With MS-B86bl, we obtain for the (100) surface of UWC2 (Pnma) (11.2 Å film) (remark: doubtful: it includes the strain energy of another functional's geometry) an E$_{surf}$ of 3.49 J/m2.
Calculations on a V$_{\mathrm{P}}^{0}$ center (site 4 of 8) in AlGa$_3$In$_4$P$_8$ (Pm, monoclinic) (supercell size: 32 atoms, reference: pure elements) with PBEsol yield a formation energy of 2.43 eV.
With OFR2, we obtain for a V$_{\mathrm{Ta}}^{0}$ center (14-fold site) in Ta$_3$W$_4$ (I4/mmm, tetragonal) (35-atom simulation cell) a mean density of states in a window of roughly ±0.4 eV centred on E$_F$ of 0.660 states/eV per atom.
With optPBE-vdW, we obtain for Pd$_3$RuSi$_4$ (Pm, monoclinic) a mean density of states in a window of roughly ±0.4 eV centred on E$_F$ of 0.301 states/eV per atom.
With PBEsol, we obtain for MgNbPt$_2$ (P4/mmm, tetragonal) a mean density of states in a window of roughly ±0.4 eV centred on E$_F$ of 0.417 states/eV per atom.
Calculations on Br$_2$ClCs$_3$ (P-3m1, trigonal) with r2SCAN yield a length of lattice vector a of 5.098 angstrom and a c-axis lattice parameter of 12.49 angstrom.
With HSE06, we obtain for a (101)-oriented surface of Ag$_5$HfMg$_4$ (P4/mmm, tetragonal) (12.5-Å-thick slab) a theoretical band gap E$_g$ of 0.00 eV.
With HSE06, we obtain for BHfIr$_6$Zr (F-43m, cubic) a mean atomic volume of 14.4 Å3/atom.
With r2SCAN, we obtain for a Cd$_{\mathrm{Y}}$ center (site 1 of 3) in monoclinic O$_3$Y$_2$ (site fraction 1/18) a net spin magnetic moment per cell of 1 μ_B and a maximum local spin moment of 0.228 μ_B.
With PBEsol, we obtain for a (101)-oriented surface of Ag$_3$Pt$_2$ (I4/mmm, tetragonal) (11.0-Å-thick slab) an E$_{surf}$ of 1.46 J/m2.
Calculations on a (010)-oriented surface of Cu$_2$SeSnTe$_3$Zn (Cm, monoclinic) (8.5-Å-thick slab) with PBEsol yield an ionization energy of 4.68 eV.
With PBEsol, we obtain for In2Al2BAs3P2 (Cm) an alloy formation enthalpy from the Cm parent compounds In$_2$Al$_2$BP$_5$ and In$_2$Al$_2$BAs$_5$ of 12.87 meV per atom.
Calculations on Ag$_2$Cu$_{21}$Ir (P2/m, monoclinic) with PBEsol yield a density of 10.11 g/cm3, an average nearest-neighbor distance ⟨d$_{NN}$⟩ of 2.508 angstrom, a length of lattice vector a of 4.379 angstrom, a lattice constant b of 10.38 angstrom, a c-axis lattice parameter of 6.305 angstrom and a cell angle beta (conventional cell) of 93.01 degrees.
Calculations on a (110)-oriented surface of Al$_2$IrRh (Fm-3m, cubic) (4.2-Å-thick slab) with sX-LDA yield a mean density of states in a window of roughly ±0.2 eV centred on E$_F$ of 0.398 states/eV per atom.
Calculations on a neutral Ti-on-V antisite (site 4 of 4) in Ti2V8GeSi5 (P1) (32-atom cell) with LDA yield a mean density of states in a window of roughly ±0.4 eV centred on E$_F$ of 0.824 states/eV per atom.
Calculations on a (11-20)-oriented surface of pilsenite (Bi$_4$Te$_3$) (4.5-Å-thick slab) with PBEsol yield an average nearest-neighbor distance ⟨d$_{NN}$⟩ of 2.947 angstrom, a geometric slab thickness excluding atomic radii of 2.804 angstrom and a shortest interatomic distance d$_{min}$ of 2.916 angstrom.
Calculations on Ag$_4$Al$_3$GaS$_8$ (C2, monoclinic) with PET-OMAD-S (machine-learned potential) yield a G$_H$ of 19.25 GPa, a polycrystalline Young's modulus (Hill) of 52.95 GPa, a Γ-point frequency of the computational cell's topmost phonon branch of 437.5 1/cm, an alloy formation enthalpy from the I-42d parent compounds AgGaS$_2$ and AgAlS$_2$ of 0.514 meV per atom, a ν$_{VRH}$ of 0.375 and a longitudinal sound velocity v$_l$ (polycrystalline) of 4.790 km/s.
With EAM (force field), we obtain for AlPd$_3$ (P4/mbm, tetragonal) (remark: doubtful) a mean atomic volume of 15.2 Å3/atom.
With r2SCAN+SOC, we obtain for an In$_{\mathrm{Sn}}$ center (site 2 of 3) in La$_2$Pd$_3$Sn$_4$Ti (C222, orthorhombic) (site fraction 1/12) (remark: doubtful: it includes the strain energy of another functional's geometry) a ΔE$_{sub}$ of 0.01 eV.
With HSE06, we obtain for a (010)-oriented surface of CdPbSnTe$_3$ (Imm2, orthorhombic) (9.4-Å-thick slab) a theoretical band gap E$_g$ of 0.52 eV.
With r2SCAN, we obtain for a Ta$_{\mathrm{Co}}^{0}$ center (next to 2 Co, 2 Ir, 6 Ru and 2 Ta) in Co$_3$IrRu$_3$Ta (P-4m2, tetragonal) (32-atom simulation cell) an average outward breathing displacement of the defect's nearest neighbours of 0.062 angstrom and a maximum atomic displacement in the host lattice of 0.140 angstrom.
Calculations on a Mn$_{\mathrm{V}}$ center (site 1 of 3) in C$_3$Ta$_2$TiV$_3$ (P3m1, trigonal) (site fraction 1/12) with WC (remark: doubtful: it includes the strain energy of another functional's geometry) yield a ΔE$_{sub}$ of 0.64 eV.
Calculations on an Y$_{\mathrm{Sr}}^{0}$ center in CoLaSrY$_2$ (P4/mmm, tetragonal) (30-atom simulation cell) with SOGGA yield a mean density of states in a window of roughly ±0.4 eV centred on E$_F$ of 1.278 states/eV per atom.
With r2SCAN, we obtain for a (110)-oriented surface of AlAuTi (F-43m, cubic) (12.8-Å-thick slab) an E$_{surf}$ of 1.96 J/m2.
Calculations on PdPtTe$_4$ (C2/m, monoclinic) with MACE-MPA-0 (machine-learned potential) yield a G$_H$ of 24.17 GPa, a polycrystalline Young's modulus (Hill) of 62.55 GPa, a ν$_{VRH}$ of 0.294, a longitudinal sound velocity v$_l$ (polycrystalline) of 3.082 km/s, a transverse sound velocity v$_t$ of the polycrystalline aggregate of 1.665 km/s and a θ$_D$ from the mean sound velocity of 187.3 K.
Calculations on a Zn$_{\mathrm{Mg}}^{0}$ center (site 1 of 2) in CdMg$_4$O$_6$Zn (C2/m, monoclinic) (24-atom simulation cell) with HSE06 yield a theoretical width of the largest electronic gap close to E$_F$ of 3.700 eV and a theoretical energy gap between occupied and unoccupied states of 3.700 eV.
Calculations on a neutral W-on-Ti antisite defect (W_Ti) in WNbTiN3 (P-6) (relative to the pure elements, supercell of 36 atoms) with HSE06 (remark: doubtful: it includes the strain energy of another functional's geometry) yield a formation energy of 3.33 eV.
With r2SCAN, we obtain for a Lu$_{\mathrm{La}}$ center in orthorhombic InLaO$_3$ (Pnma, orthorhombic) (site fraction 1/8) a length of lattice vector a of 5.927 angstrom, a lattice constant b of 8.236 angstrom, a c-axis lattice parameter of 5.696 angstrom, a mean dopant–neighbour distance over the 8 closest atoms of 2.520 angstrom and a relative change in volume per atom of -1.234 %.
With OFR2, we obtain for a neutral Te vacancy (site 2 of 2) in NbMo3Se6Te2 (P3m1) (36-atom cell) a mean density of states in a window of roughly ±0.4 eV centred on E$_F$ of 0.282 states/eV per atom.
With HSE06, we obtain for a V$_{\mathrm{Au}}^{0}$ center (14-fold site) in Au$_{10}$BiZn$_2$ (P-1, triclinic) (supercell size: 26 atoms, reference: pure elements) (remark: doubtful: it includes the strain energy of another functional's geometry) a formation energy of 0.37 eV.
Calculations on IrRu$_2$ (P-3m1, trigonal) with r2SCAN yield a mean atomic volume of 13.8 Å3/atom.
Calculations on a (100)-oriented surface of AsB$_5$P$_2$Sb$_2$ (C2, monoclinic) (15.3-Å-thick slab) with rVV10 yield an ionization energy of 4.92 eV.